triclinic PdIrSe6 in P-1, #2
functional: r²SCAN+rVV10
E_hull: 40 meV per atom
cohesive energy (E_coh): 3.78 eV atom⁻¹
density: 6.94 g cm⁻³
energy of formation including the spin-orbit interaction: -0.246 eV atom⁻¹

NiIr2Te4 in Fd-3m
functional: r2SCAN
reflectivity (450 nm): 46 %
reflectivity (550 nm): 47 %
reflectivity (633 nm): 43 %
reflectivity (650 nm): 44 %

tetragonal Sr2Cu4InSn3 in P-4m2, #115
functional: r2SCAN
absorptive part of the interband relative permittivity at 3 eV: 9.3
absorptive part of the interband relative permittivity at 5 eV: 5.5

Sc3Ni2CuZn3 in P-62m
functional: r2SCAN
K0: 108 GPa

orthorhombic CsDyCdSe3 in Cmcm, #63
functional: r²SCAN+rVV10
ΔHf: -1.61 eV atom⁻¹

HoErY2N4 in P2/m
functional: HSE06
remark: 4f levels left out
calculated band gap: 1.01 eV

monoclinic CH10Cl3MnNO2 in P21/c, #14
functional: r²SCAN+U+rVV10
Pugh's ratio B/G: 2.29
longitudinal sound velocity: 4.09 km/s
shear sound velocity: 2.15 km/s
average acoustic velocity: 2.40 km/s
Debye temperature (ΘD): 322 K
minimal lattice thermal conductivity (k_min): 0.95 W m⁻¹ K⁻¹

tetragonal MgHf2Pt2 in P4/mbm, #127
functional: r2SCAN
remark: metallic, and in good metals electrons carry most of the heat
Pugh's ratio B/G: 3.06
longitudinal sound velocity: 4.03 km/s
shear sound velocity: 1.92 km/s
average acoustic velocity: 2.16 km/s
Debye temperature (ΘD): 241 K
minimal lattice thermal conductivity (k_min): 0.61 W m⁻¹ K⁻¹

tetragonal SrMg3GeN4 in I41/a, #88
functional: r2SCAN
ΔHf: -0.90 eV atom⁻¹

CaGa2Br6 in R3
functional: r²SCAN+rVV10
shortest Ga–Ga distance: 2.36 Å
nearest-neighbour bond length d(Ga–Br): 2.39 Å
nearest-neighbour bond length d(Ca–Br): 2.95 Å

Ir2InAl in P4/mmm
functional: r2SCAN
reflectivity (450 nm): 40 %
reflectivity (550 nm): 43 %
reflectivity (633 nm): 49 %
reflectivity (650 nm): 49 %

RbSm2CuS4 in Cmcm
functional: r2SCAN
electron effective mass mn* (density of states): 0.85 m_0
effective density of states at the conduction band edge at 300 K: 2e+19 cm^-3
energy separation to the next conduction band: 0.00 eV
mh*: 1.5 m_0
DOS effective mass m*_DOS (holes): 1.7 m_0
hole effective density of states (Nv) at 300 K: 5.6e+19 cm^-3